[r²SCAN+SOC] CsRbF4 [I41/amd] (remark: doubtful: it includes the strain energy of another functional's geometry): energy of formation = -1.88 eV per atom
[PBEsol+D3] In5GaSb5As [#156]: energy of formation = -0.09 eV per atom
[r2SCAN meta-GGA] Pd6Si [#123]: energy of formation = -0.36 eV per atom
[r2SCAN meta-GGA] CaIrIn [#62]: energy of formation = -0.53 eV per atom
[r2SCAN meta-GGA] ZrRuFeSn [#215]: energy of formation = -0.32 eV per atom
[rVV10] C42H24N16Te2 [#2]: energy of formation = 0.11 eV per atom
[MS-B86bl] BaPd3Ge [#107] (remark: doubtful: it includes the strain energy of another functional's geometry): energy of formation = -0.61 eV per atom
[r2SCAN meta-GGA] Ga2Zr6SO [#225]: energy of formation = -0.94 eV per atom
[vdW-DF2] SrPdBi2O6 [#146]: energy of formation = -1.55 eV per atom
[DFT-LDA] Ta4V5 [P-3m1] (remark: doubtful: it includes the strain energy of another functional's geometry): energy of formation = 0.05 eV per atom
[HSE06 hybrid DFT] BaLi4Sb2 [#166]: energy of formation = -0.90 eV per atom
[MACE-MPA-0 (machine-learned potential)] Ni2Pd2Au3In2 [#1], P1-type ordering: energy of formation = -0.19 eV per atom